At the DFT-r2SCAN level, AgAlSTe in C2 (C2 atomic arrangement) shows a total energy with respect to the I212121-ordered phase of 9.923 meV atom⁻¹.
At the DFT-HSE06 level, KAlSeTe in Cc shows a total energy with respect to the I212121-ordered phase of -12.63 meV atom⁻¹.